Fe1 Nb2 Ni9 (P4/mmm) was studied in r2SCAN+SOC, where its Fe orbital moment for magnetization along the c axis equals 0.072 Bohr magnetons and its orbital moment μ_L of Fe for spins parallel to the a axis equals 0.068 Bohr magnetons. Within r2SCAN+SOC, SrMg2CrH8 (P-3m1) is found to have a Cr orbital moment for magnetization along the c axis of 0.013 Bohr magnetons and an orbital moment μ_L of Cr for spins parallel to the a axis of -0.003 Bohr magnetons. Al1 Co2 Zn1 (P4/mmm) was studied in r2SCAN+SOC, where its orbital magnetic moment of cobalt with spins along [1 −1 0] equals 0.077 Bohr magnetons. F6 Mn1 Tl1 V1 (C2) was studied in r2SCAN+SOC, where its Mn orbital magnetic moment (spin quantization axis along b) equals 0.002 Bohr magnetons, its orbital contribution to the Mn magnetic moment with spins oriented along [−0.17 0 1] equals 0.002 Bohr magnetons and its orbital contribution to the V magnetic moment with spins oriented along [−0.17 0 1] equals -0.036 Bohr magnetons. FeCu (Cmme) was studied in r2SCAN+SOC, where its Fe orbital magnetic moment (spin quantization axis along b) equals 0.047 Bohr magnetons and its orbital moment μ_L of Fe for spins parallel to the a axis equals 0.047 Bohr magnetons. Within r2SCAN+SOC, Bi1 O4 Ru1 (Cmcm) is found to have a Ru orbital moment for magnetization along the c axis of -0.021 Bohr magnetons and an orbital contribution to the Ru magnetic moment with spins oriented along [1 0.86 0] of -0.019 Bohr magnetons. Within r2SCAN+SOC, CdI2-type TiCl2 (P-3m1) is found to have an orbital contribution to the Ti magnetic moment with spins oriented along [0.50 1 −0.19] of -0.027 Bohr magnetons. Ga1 Mn2 N1 (P63/mmc) was studied in r2SCAN+SOC, where its orbital moment μ_L of Mn for spins parallel to the a axis equals 0.002 Bohr magnetons and its Mn orbital moment for magnetization along the c axis equals 0.003 Bohr magnetons.